Calculated properties

Task: estimate the HSE06+D3(BJ) result for the aluminum hafnium nitride Al$_2$HfN$_2$ (space group R$\bar{3}$m, No. 166).
Answer: E$_f$ -1.1 eV per atom

Q: What does DFT-PBEsol give for Al$_2$InGaNSb$_3$ (space group Amm2, No. 38)?
A: The E$_f$ is 0.0 eV per atom.

Q: What does PET-OMAD-S (machine-learned potential) give for GaBP2 (space group P-4m2)?
A: The bulk modulus B is 115 GPa.

Task: estimate the DFT-PBEsol result for Hg$_4$MnSe$_2$Te$_3$ (space group Imm2, No. 44) (remark: not the ground state).
Answer: total magnetic moment per atom 0.5 μB per atom